First-principles data

Within DFT-PBE, zinc-blende BeS (space group F-43m) (+1.5% uniaxial strain along [111]) is found to have a volume of 14.7 Å³ per atom.